Simulation summary

Calculations on the (100) surface plane of BaClO₃V (space group Pnma) (outermost layer Ba, subsurface O) with r²SCAN yield a Ba surface-atom displacement along the outward normal, referenced to the slab center of -0.34 Å.

Calculations on the (010) surface plane of cerium(III) thioborate (space group Pna2₁) (outermost layer S, subsurface S) with r²SCAN yield a S surface-atom displacement along the outward normal, referenced to the slab center of 0.05 Å.

With r2SCAN+rVV10, we obtain for the (111̄) surface plane of C₆H₈Ag₂N₄O₆S (space group P1̄) (outermost layer H (out of AgCHO), subsurface HO (out of HO₂), half a plane of H, CNO, half a plane of H, O (out of HO₂), AgH, CH₂N₂SO, C, AgCO (out of AgCHO) and H) a H surface-atom displacement along the outward normal, referenced to the slab center of -0.37 Å.

Calculations on the (001) surface plane of CeMg (space group P4/mmm) (outermost layer half a plane of Mg, subsurface Ce) with r²SCAN yield a Mg surface-atom displacement along the outward normal, referenced to the slab center of 0.02 Å.